At the HSE06 on r2SCAN+rVV10 geometries level, monoclinic (P21/c) HfO2 with Ca on 3.12% of the cation sites and compensating vacancies on 1.56% of the O sites (clamped to the polar phase's (001) plane at 0% biaxial strain, in its own lowest orientation, one quasi-random Hf31CaO63 cell) (remark: not checked against measurements) shows a calculated band gap Eg (counting any defect levels) of 5.5 eV. According to HSE06 on r2SCAN+rVV10 geometries, layered h-ZnO (constrained to planar sheets) (lattice-matched in plane to wurtzite (0001), biaxially strained by +3%) (remark: this method missed its lab check) has a calculated band gap Eg of 2.9 eV. At the r2SCAN+rVV10 level, wurtzite AlN with 16.7% Mg and 8.33% Ta on the cation sublattice ((0001) epitaxial film, -1% biaxial strain, alloy modeled by one Al36Mg8Ta4N48 SQS) (remark: the same calculation in HSE06 missed its lab check) shows a calculated band gap Eg (counting any defect levels) of 2.2 eV. At the DFT-HSE06 level, polar orthorhombic (Pca21) Hf0.5Zr0.5O2 with Al on 12.5% of the cation sites, Ce on 6.25% of the cation sites and compensating vacancies on 3.12% of the O sites (stress-free, one quasi-random Hf13Zr13Al4Ce2O62 cell) (remark: not checked against measurements; the polar phase is strongly distorted) shows a calculated band gap Eg (counting any defect levels) of 3.6 eV. According to DFT-PBEsol, Y-doped tetragonal (P42/nmc) HfO2 with Y on 6.25% of cation sites and compensating vacancies on 1.56% of O sites (polar-phase (111) in-plane lattice, ε∥ = +2%, this phase in its lowest-energy epitaxial orientation, single quasirandom Hf30Y2O63 supercell) (remark: not checked against measurements; the tetragonal cell is distorted, and is tetragonal only on average) has a calculated band gap Eg (counting any defect levels) of 4.3 eV. At the HSE06 on r2SCAN+rVV10 geometries level, RbTaO3 with the ilmenite structure (relaxed to zero stress, R-3 symmetry) (remark: not checked against measurements; the ilmenite-type cell's phonons weren't tested) shows a calculated band gap Eg of 6.0 eV. According to DFT (LDA), Pca2_1 Hf0.5Zr0.5O2:Sc with 6.25% Sc on the cation sublattice and 1.56% compensating plus 3.12% uncompensated V_O on the O sublattice (unstressed, disorder represented by a single Hf15Zr15Sc2O61 quasirandom cell) (remark: not checked against measurements) has a calculated band gap Eg (counting any defect levels) of 1.1 eV. At the DFT-PBEsol level, antipolar orthorhombic (Pbca) ZrO2 with Y on 12.5% of the cation sites and compensating vacancies on 3.12% of the O sites, with the dopants clustered on neighbouring sites (stress-free, Zr28Y4O62 cell) (remark: not checked against measurements) shows a calculated band gap Eg (counting any defect levels) of 3.7 eV. According to HSE06 on r2SCAN+rVV10 geometries, monoclinic P21/c ZrO2 with 3.12% cation-site Ba doping and 1.56% of O sites vacant for charge compensation (polar-phase (111) in-plane lattice, ε∥ = +1%, this phase in its lowest-energy epitaxial orientation, single quasirandom Zr31BaO63 supercell) (remark: not checked against measurements) has a calculated band gap Eg (counting any defect levels) of 5.3 eV. According to DFT-HSE06, Pca2_1 Hf0.5Zr0.5O2:(La,Ti) with 6.25% La and 3.12% Ti on the cation sublattice and 1.56% charge-compensating V_O on the O sublattice (unstressed, disorder represented by a single Zr15Hf14La2TiO63 quasirandom cell) (remark: not checked against measurements) has a calculated band gap Eg (counting any defect levels) of 4.8 eV. According to rev-vdW-DF2, a 5-layer stack of MoS2 in AbA BcB CbC BaB AbA stacking (site order: bottom to top, uppercase = anion) (remark: not checked against measurements) has a calculated band gap Eg of 0.9 eV. According to DFT (LDA), Ga-doped rocksalt Al0.67Sc0.33N with 16.7% of the cation sites substituted (unstressed, disorder represented by a single Al24Sc16Ga8N48 quasirandom cell) (remark: the same calculation in HSE06 missed its lab check) has a calculated band gap Eg (counting any defect levels) of 1.3 eV. At the HSE06 on r2SCAN+rVV10 geometries level, Ga-substituted polar orthorhombic Hf0.5Zr0.5O2 with Ga on 6.25% of cation sites and 1.56% of the O sites vacant to compensate it ((001) thin film, in-plane biaxial strain -3%, one Hf15Zr15Ga2O63 quasirandom supercell, homogeneous ferroelectric switching along the Pbcm path in which O²⁻ penetrates the cation planes) shows a calculated band gap Eg (at the transition state) of 5.0 eV. According to DFT-PBEsol, wurtzite GaN with 16.7% Mg and 16.7% Zr on the cation sublattice ((0001) epitaxial film, -2% biaxial strain, alloy modeled by one Ga32Mg8Zr8N48 SQS) (remark: the same calculation in HSE06 missed its lab check) has a calculated band gap Eg (counting any defect levels) of 1.7 eV. According to HSE06 on r2SCAN+rVV10 geometries, ZrO2 (Pca2₁) doped with Ge at 6.25% of the cation sublattice (biaxially strained (-3%) (001) film, single Zr30Ge2O64 SQS, coherent polarization reversal through the tetragonal structure) has a calculated band gap Eg (at the transition state) of 5.4 eV. At the HSE06 on r2SCAN+rVV10 geometries level, Ba-substituted polar orthorhombic Hf0.5Zr0.5O2 with Ba on 6.25% of cation sites and 3.12% of the O sites vacant to compensate it (zero pressure, single Hf15Zr15Ba2O62 SQS realization, lowest switching path found with all atoms free to move independently, 32 f.u.) shows a calculated band gap Eg (at the transition state) of 5.5 eV. At the DFT (LDA) level, La-doped tetragonal (P42/nmc) Hf0.5Zr0.5O2 with La on 6.25% of cation sites and compensating vacancies on 1.56% of O sites (polar-phase (111) in-plane lattice, ε∥ = -1%, this phase in its lowest-energy epitaxial orientation, single quasirandom Hf15Zr15La2O63 supercell) (remark: not checked against measurements; the tetragonal cell is distorted, and is tetragonal only on average) shows a calculated band gap Eg (counting any defect levels) of 4.0 eV. According to HSE06 on r2SCAN+rVV10 geometries, 6L-WS2 in the AbA–BcB–CaC–AbA–BcB–CaC stacking configuration (site order: bottom to top, uppercase = anion) (remark: not checked against measurements) has a calculated band gap Eg of 1.6 eV. According to DFT-HSE06, Cd-doped tetragonal (P42/nmc) Hf0.5Zr0.5O2 with Cd on 6.25% of cation sites and compensating vacancies on 3.12% of O sites (unstressed, disorder represented by a single Hf15Zr15Cd2O62 quasirandom cell) (remark: not checked against measurements; the tetragonal cell is distorted, and is tetragonal only on average) has a calculated band gap Eg (counting any defect levels) of 5.2 eV. At the HSE06 on r2SCAN+rVV10 geometries level, the antipolar Pbca phase of HfO2 with 12.5% of the cations replaced by Y, another 6.25% by Si and 3.12% of the O atoms removed for charge compensation (unstressed, disorder represented by a single Hf26Y4Si2O62 quasirandom cell) (remark: not checked against measurements) shows a calculated band gap Eg (counting any defect levels) of 5.6 eV. According to HSE06 on r2SCAN+rVV10 geometries, Sc-substituted polar orthorhombic ZrO2 with Sc on 6.25% of cation sites and 1.56% of the O sites vacant to compensate it (polar-phase (111) in-plane lattice, ε∥ = +1%, this phase in its lowest-energy epitaxial orientation, single quasirandom Zr30Sc2O63 supercell) (remark: not checked against measurements) has a calculated band gap Eg (counting any defect levels) of 5.0 eV. At the DD-PBE0 on r2SCAN+rVV10 geometries level, RP Sr5Ti4O13 ((001) film at +1% biaxial strain, space group Cmc21) (remark: not checked against measurements; its symmetry isn't settled) shows a calculated band gap Eg of 3.4 eV. According to DD-PBE0 on r2SCAN+rVV10 geometries, an anatase TiO2 supercell of 8 formula units with 3 Ga and 3 Ta substituting for Ti (one quasirandom arrangement, vanishing stress tensor, sp. gr. P1) (remark: not checked against measurements) has a calculated band gap Eg of 4.1 eV. At the HSE06 on r2SCAN+rVV10 geometries level, wz-Al0.75Sc0.25N with a cation-site Ga concentration of 8.33% ((0001) epitaxial film, +3% biaxial strain, alloy modeled by one Al32Sc12Ga4N48 SQS) (remark: this method missed its lab check) shows a calculated band gap Eg (counting any defect levels) of 4.2 eV.